Calculated properties

crystal  symmetry  functional  magnetic moment [μ_B/atom]
NaBaPtF  P4/nmm  HSE06  0.00
ReBe2  Fd-3m  r2SCAN  0.00
NaReN2  R-3m  r2SCAN  0.00
NaAuCl2  C2/m  HSE06+D3  0.00
CaBeC  P63/mmc  r2SCAN  0.00
LiMgRhAu  F-43m  r2SCAN  0.00
Ba2RhIrN2  P4/mmm  r2SCAN  0.00
Th3O4S2  P4/nmm  r²SCAN+rVV10  0.00
cubic Ba2BiTaO6  Fm-3m  r2SCAN  0.00
ScNiP  P63/mmc  PBE  0.00
AlOCl  Pmmn  r2SCAN  0.00
Tl2YAuTe3  P-1  r²SCAN+rVV10  0.00